Computed values

crystal  system  theory  remark  result
bare Co(0001)  C atom (in C2H5; bonded to 2 H and C, and to 3 Co of the surface) of reacted AlEt3 (split into C4H10Al (on Co) and C2H5 (on Co)), coverage 1.19 per nm²  r²SCAN ΔSCF on r²SCAN+rVV10 geometries  its lab check passed, but had no case like this; other products may be lower  core-level C 1s binding energy (from the Fermi level, calibrated to one measured line) 284.09 eV
dimerized Si(100) (2×1) with a monolayer of F, one on each dimer atom  C atom (in C2H4O2; bonded to 2 O and C, and to Si of the surface) of reacted acetic acid (inserted into a surface Si-Si bond), 0.85 nm⁻² coverage  r²SCAN ΔSCF on r²SCAN+rVV10 geometries  other products may be lower  core-level C 1s binding energy (from the vacuum level of the adsorbate-free surface, calibrated to one measured line) 293.43 eV
adsorbate-free Ir (111) facet  C atom (bonded to H and 2 C, and to Ir of the surface; one of 4 alike) of intact adsorbed benzotriazole, 0.98 nm⁻² coverage  RPBE ΔSCF on r²SCAN+rVV10 geometries  its lab check passed, but had no case like this  core-level C 1s binding energy (from the Fermi level, calibrated to one measured line) 284.41 eV
amorphous SiO2 with 4.1 OH per nm²  C atom (in C3H9OSi; bonded to 3 H and O) of the adsorbed product of the step O-H* + SiMe3(OMe) → O-SiMe2(OMe)* + CH4, coverage 0.69 per nm²  HSE06 ΔSCF on r²SCAN+rVV10 geometries  its lab check passed, but had no case like this; one small patch, and a learned potential made the glass; the surface is metastable, as it has a lower form; the product may have lower forms  core-level C 1s binding energy (from the vacuum level of the adsorbate-free surface, calibrated to one measured line) 292.23 eV
Mo(110) with half a monolayer of O adsorbed at three-fold hollows in a (2×1) pattern  C atom (bonded to 3 H and Al; one of 2 alike) of intact adsorbed AlMe2(OiPr), 0.89 nm⁻² coverage  PBEsol ΔSCF on r²SCAN+rVV10 geometries  its lab check passed, but had no case like this; at best metastable, as a reacted form is lower; the hole is probably overscreened in this small cell  core-level C 1s binding energy (from the Fermi level, calibrated to one measured line) 283.43 eV
bare monoclinic HfO2(-111)  C atom (bonded to 3 H and C; one of 2 alike) of intact adsorbed iPrOH, coverage 0.76 per nm²  HSE06 ΔSCF on r²SCAN+rVV10 geometries  its lab check passed, but had no case like this  core-level C 1s binding energy (from the vacuum level of the adsorbate-free surface, calibrated to one measured line) 290.38 eV
adsorbate-free Ru (0001) facet  C atom (in C12H13Ru; bonded to 2 C and Ru, and to Ru of the surface) of reacted (benzene)(1,3-cyclohexadiene)ruthenium (split into C12H13Ru (on Ru) and H (on Ru)), 0.99 nm⁻² coverage  RPBE ΔSCF on r²SCAN+rVV10 geometries  its lab check passed, but had no case like this; other products may be lower  core-level C 1s binding energy (from the Fermi level, calibrated to one measured line) 284.09 eV
gaseous ethylamine (EtNH2)  C atom (bonded to 2 H, N and C), free molecule  r²SCAN ΔSCF on r²SCAN+rVV10 geometries  -  core-level C 1s binding energy (from the vacuum level, calibrated to one measured line) 291.52 eV; core-level C 1s binding-energy shift (relative to C bonded to 4 H in gaseous CH4) 0.67 eV; initial-state part of the C 1s shift (relative to C bonded to 4 H in gaseous CH4) 1.15 eV; final-state (screening) part of the C 1s shift (relative to C bonded to 4 H in gaseous CH4) -0.48 eV
adsorbate-free Rh (111) facet  C atom (in CH3; bonded to 3 H, and to 3 Rh of the surface) of reacted GaMe3 (split into CH3Ga (on Rh) and 2 × CH3 (on Rh)), 1.01 nm⁻² coverage  r²SCAN ΔSCF on r²SCAN+rVV10 geometries  its lab check passed, but had no case like this; other products may be lower  core-level C 1s binding energy (from the Fermi level, calibrated to one measured line) 284.06 eV
hydroxylated monoclinic ZrO2(-111), with 4.5 bridging OH per nm²  C atom (bonded to H, N and C; one of 2 alike) of intact adsorbed pyridine, coverage 0.75 per nm²  PBEsol ΔSCF on r²SCAN+rVV10 geometries  its lab check passed, but had no case like this  core-level C 1s binding energy (from the vacuum level of the adsorbate-free surface, calibrated to one measured line) 290.71 eV
bare RuAl(110)  C atom (bonded to O and Co) of intact adsorbed Co(CO)3(NO), coverage 1.00 per nm²  r²SCAN ΔSCF on r²SCAN+rVV10 geometries  its lab check passed, but had no case like this; at best metastable, as a reacted form is lower  core-level C 1s binding energy (from the Fermi level, calibrated to one measured line) 285.85 eV
bare AlN(10-10)  C atom (in C3H9Si; bonded to 3 H and Si; one of 2 alike) of reacted SiMe4 (split into C3H9Si (on Al and N) and CH3 (on Al)), coverage 1.08 per nm²  HSE06 ΔSCF on r²SCAN+rVV10 geometries  its lab check passed, but had no case like this; other products may be lower  core-level C 1s binding energy (from the vacuum level of the adsorbate-free surface, calibrated to one measured line) 288.99 eV
adsorbate-free (111) surface of CoSi2 with Si/Co/Si as its top three atomic layers  C atom (bonded to O and S, and to Co of the surface) of intact adsorbed COS, 0.91 nm⁻² coverage  RPBE ΔSCF on r²SCAN+rVV10 geometries  its lab check passed, but had no case like this; at best metastable, as a reacted form is lower  core-level C 1s binding energy (from the Fermi level, calibrated to one measured line) 285.47 eV
TiSi2(001) (Strukturbericht C54, clean surface)  C atom (in C2H6AlCl; bonded to 3 H and Al, and to Ti of the surface; one of 2 alike) of reacted AlMe2Cl (inserted into a surface bond), 0.64 nm⁻² coverage  r²SCAN ΔSCF on r²SCAN+rVV10 geometries  its lab check passed, but had no case like this; the thin slab distorts; the surface is metastable, as it has a lower form; other products may be lower  core-level C 1s binding energy (from the Fermi level, calibrated to one measured line) 284.01 eV
clean NiAl(110) slab  C atom (bonded to 2 C and N) of intact adsorbed aniline, 1.08 nm⁻² coverage  RPBE ΔSCF on r²SCAN+rVV10 geometries  its lab check passed, but had no case like this  core-level C 1s binding energy (from the Fermi level, calibrated to one measured line) 285.76 eV
bare amorphous InGaZnO4  C atom (bonded to 2 H, C and Al, and to Zn of the surface) of intact adsorbed AlEt3, coverage 0.86 per nm²  HSE06 ΔSCF on r²SCAN+rVV10 geometries  its lab check passed, but had no case like this; one small patch, and a learned potential made the glass; at best metastable, as a reacted form is lower  core-level C 1s binding energy (from the vacuum level of the adsorbate-free surface, calibrated to one measured line) 290.24 eV
bare α-Al2O3(0001)  C atom (in C2H5Zn; bonded to 3 H and C) of reacted ZnEt2 (split into C2H5Zn (on O) and C2H5 (on Al)), coverage 0.73 per nm²  r²SCAN ΔSCF on r²SCAN+rVV10 geometries  its lab check passed, but had no case like this; other products may be lower  core-level C 1s binding energy (from the vacuum level of the adsorbate-free surface, calibrated to one measured line) 290.57 eV
bare TiN(100)  C atom (in C8H10O2Ru; bonded to 2 H, C and Ru; one of 2 alike) of the adsorbed product of the step Ru(dmbd)(CO)3 → Ru(dmbd)(CO)2* + CO* (dmbd = 2,3-dimethylbutadiene), coverage 0.86 per nm²  PBEsol ΔSCF on r²SCAN+rVV10 geometries  its lab check passed, but had no case like this; the product may have lower forms; the hole is probably overscreened in this small cell; a charge-transfer final state, so the main line may lie higher  core-level C 1s binding energy (from the Fermi level, calibrated to one measured line) 284.00 eV
bare W(110)  C atom (in CH3; bonded to 3 H, and to 3 W of the surface; one of 2 alike) of reacted InMe3 (split into CH3In (on W) and 2 × CH3 (on W)), coverage 0.88 per nm²  RPBE ΔSCF on r²SCAN+rVV10 geometries  its lab check passed, but had no case like this; other products may be lower  core-level C 1s binding energy (from the Fermi level, calibrated to one measured line) 284.50 eV
bare Pnma-NiSi(010) (shortest cell edge along b)  C atom (in C3H5O; bonded to O and C, and to Si and Ni of the surface) of reacted EtCOOH (split into C3H5O (on Ni and Si) and OH (on Si)), 0.89 nm⁻² coverage  PBEsol ΔSCF on r²SCAN+rVV10 geometries  its lab check passed, but had no case like this; the thin slab distorts; the surface is metastable, as it has a lower form; other products may be lower  core-level C 1s binding energy (from the Fermi level, calibrated to one measured line) 284.48 eV
bare Cu(111)  C atom (bonded to 3 H and N; one of 2 alike) of intact adsorbed HNMe2, coverage 1.14 per nm²  r²SCAN ΔSCF on r²SCAN+rVV10 geometries  its lab check passed, but had no case like this  core-level C 1s binding energy (from the Fermi level, calibrated to one measured line) 285.82 eV
distorted cubic TaN(100) without adsorbates  C atom (bonded to O and Mo, and to 2 Ta of the surface; one of 2 alike) of intact adsorbed Mo(CO)6, 0.65 nm⁻² coverage  r²SCAN ΔSCF on r²SCAN+rVV10 geometries  its lab check passed, but had no case like this; the thin slab distorts; the surface is metastable, as it has a lower form; the slab is probably too thin, so it may be 0.4 eV off  core-level C 1s binding energy (from the Fermi level, calibrated to one measured line) 284.35 eV
gaseous butanal  C atom (bonded to 2 H and 2 C; C-C 1.52 Å), isolated molecule  RPBE ΔSCF on r²SCAN+rVV10 geometries  -  core-level C 1s binding energy (from the vacuum level, calibrated to one measured line) 290.82 eV; core-level C 1s binding-energy shift (relative to C bonded to 4 H in gaseous CH4) -0.02 eV
bare Ge(100), with buckled dimers (p(2×2))  C atom (in C2H6N; bonded to 3 H and N; one of 2 alike) of the adsorbed product of the step Hf(NMe2)4 → Hf(NMe2)3* + NMe2*, coverage 0.78 per nm²  HSE06 ΔSCF on r²SCAN+rVV10 geometries  its lab check passed, but had no case like this; the product may have lower forms  core-level C 1s binding energy (from the vacuum level of the adsorbate-free surface, calibrated to one measured line) 289.99 eV